First-principles data

CmCd<sub>3</sub>P<sub>3</sub> in P6<sub>3</sub>/mmc | r2SCAN meta-GGA | electron mass m* in the basal (ab) plane 0.31 m_e | electron effective mass m<sub>e</sub>* along the c direction 46 m_e
Hg<sub>2</sub>CrF<sub>8</sub> in C2/m | r2SCAN+U+rVV10 | electron effective mass along the b axis 12 m_e | electron effective mass at 17° from [10−1] 16 m_e | electron effective mass at 21° from [101] 39 m_e
TlMoH<sub>2</sub>Br<sub>8</sub> in P-1 | r2SCAN+U+rVV10 | m<sub>e</sub>* at 10° from b 2.0 m_e | electron m* at 17° relative to the a axis 3.7 m_e | effective mass of electrons at an angle of 16° to the normal of the ab plane 14 m_e
Ba3 Cr1 Lu1 S6 in R-3c | r2SCAN+rVV10 | electron mass m* in the basal (ab) plane 2.0 m_e | electron effective mass m<sub>e</sub>* along the c direction 2.4 m_e
C<sub>14</sub>H<sub>21</sub>BrO<sub>3</sub> in P2<sub>1</sub> | r2SCAN+rVV10 | electron effective mass along the b axis 1.3 m_e | electron effective mass m<sub>e</sub>* along the c direction 1.5 m_e | effective mass of electrons normal to the (100) plane 25 m_e
Ca2TeBr2 in P-3m1 | r2SCAN+rVV10 | electron mass m* in the basal (ab) plane 0.48 m_e | electron effective mass m<sub>e</sub>* along the c direction 0.86 m_e
Li<sub>3</sub>AlSiO<sub>5</sub> in Pna2<sub>1</sub> | r2SCAN meta-GGA | electron effective mass m<sub>e</sub>* along the c direction 0.51 m_e | electron mass parallel to the a-axis 0.54 m_e | electron effective mass along the b axis 0.59 m_e
C<sub>8</sub>H<sub>8</sub>N<sub>2</sub>Na<sub>2</sub>O<sub>14</sub>U in P-1 | r2SCAN+U | effective mass of electrons in the [1−10] direction 2.4 m_e
C<sub>12</sub>H<sub>14</sub>CaN<sub>8</sub> in P2<sub>1</sub>/c | r2SCAN+rVV10 | electron effective mass along the b axis 3.0 m_e | electron effective mass at 15° from the normal to the bc plane 5.8 m_e | electron effective mass along a direction 15° from [001] 9.5 m_e
K<sub>2</sub>Tl<sub>2</sub>MnCl<sub>6</sub> in C2/m | r2SCAN+U+rVV10 | electron effective mass along the b axis 0.97 m_e | electron m* at 12° relative to the a axis 2.0 m_e | effective mass of electrons at an angle of 12° to the normal of the ab plane 4.2 m_e
Sr<sub>5</sub>Cu<sub>2</sub>N<sub>4</sub> in P4/ncc | r2SCAN meta-GGA | electron mass m* in the basal (ab) plane 0.60 m_e | electron effective mass m<sub>e</sub>* along the c direction 0.92 m_e
Th3As2N2 in C2/m | r2SCAN meta-GGA | electron effective mass along the b axis 0.21 m_e | electron effective mass m<sub>e</sub>* along the c direction 0.32 m_e | effective mass of electrons normal to the (100) plane 2.3 m_e
K<sub>7</sub>O<sub>2</sub>I<sub>3</sub> in Cmmm | r2SCAN+rVV10 | electron effective mass m<sub>e</sub>* along the c direction 0.31 m_e | electron mass parallel to the a-axis 0.42 m_e | electron effective mass along the b axis 0.44 m_e
Ag<sub>2</sub>CuF<sub>4</sub> in Cmmm | r2SCAN meta-GGA | electron effective mass m<sub>e</sub>* along the c direction 2.5 m_e | electron mass parallel to the a-axis 7.5 m_e
Na<sub>4</sub>Ce<sub>3</sub>NpS<sub>8</sub> in R-3m | r2SCAN meta-GGA | electron mass m* in the basal (ab) plane 1.2 m_e | electron effective mass m<sub>e</sub>* along the c direction 1.1 m_e
monazite LaPO<sub>4</sub> | r2SCAN meta-GGA | electron effective mass along the b axis 26 m_e | electron m* at 7° relative to the a axis 30 m_e
Ba4GaIr2O10 in Cmc21 | r2SCAN meta-GGA | electron effective mass m<sub>e</sub>* along the c direction 14 m_e | electron mass parallel to the a-axis 19 m_e
Br5 Cs1 Pu1 in P-1 | r2SCAN+rVV10 | effective mass of electrons in the [10−1] direction 8.3 m_e
InAlSe<sub>3</sub> in P6<sub>1</sub> | r2SCAN+rVV10 | electron mass m* in the basal (ab) plane 0.58 m_e | electron effective mass m<sub>e</sub>* along the c direction 0.76 m_e
C<sub>14</sub>H<sub>20</sub>Br<sub>2</sub>O<sub>2</sub> in P2<sub>1</sub>/c | r2SCAN+rVV10 | effective mass of electrons at an angle of 2° to the normal of the ab plane 2.5 m_e | electron m* at 2° relative to the a axis 6.8 m_e
Rb<sub>2</sub>YBiS<sub>4</sub> in P2/m | r2SCAN+rVV10 | electron effective mass along the b axis 0.23 m_e | electron effective mass at 8° from the normal to the bc plane 0.57 m_e | electron effective mass along a direction 8° from [001] 1.9 m_e
RaTl2Po2 in R-3m | r2SCAN+rVV10 | electron mass m* in the basal (ab) plane 0.26 m_e | electron effective mass m<sub>e</sub>* along the c direction 0.71 m_e
WMo<sub>2</sub>Te<sub>4</sub>Se<sub>2</sub> in P-6m2 | r2SCAN+rVV10 | electron mass m* in the basal (ab) plane 0.31 m_e
Ba<sub>5</sub>Pt<sub>2</sub>O<sub>9</sub> in P321 | r2SCAN meta-GGA | electron mass m* in the basal (ab) plane 7.3 m_e | electron effective mass m<sub>e</sub>* along the c direction 4.7 m_e